Computed values

* Mn3VNb2 [P4/mmm, no. 123], +2% biaxial strain in the (110) plane: r2SCAN a 2.992 angstrom, c 9.159 angstrom, density 8.136 g/cc, ⟨dNN⟩ 2.560 angstrom, shortest center-to-vertex distance in the Mn coordination polyhedron 2.515 angstrom, longest Mn–X distance (X = first-shell neighbor) 3.159 angstrom